Simulation summary

DFT-HSE06 gives a complex of a carbon-on-silicon antisite and phosphorus on the silicon site (C$_{\mathrm{Si}}$–P$_{\mathrm{Si}}$) in 4H-SiC [P6$_3$mc] (most stable configuration of each charge state) (remark: a charge isn't stable at this strain; not checked against measurements) a CTL (+1/-1) referenced to the valence band edge, -2% in-plane biaxial strain on (001) of 3.100 eV.
DFT-HSE06 gives a complex of magnesium on the zirconium site and nitrogen on the oxygen site (Mg$_{\mathrm{Zr}}$–N$_{\mathrm{O}}$) in monoclinic ZrO$_2$ [P2$_1$/c] (most stable configuration of each charge state) (remark: the supercell may bias an open shell's anisotropy; its two charges lie on unlike sites or axes; a charge isn't stable at this strain; not checked against measurements) a CTL (+1/0) referenced to the valence band edge, -2% in-plane biaxial strain on (001) of 2.205 eV.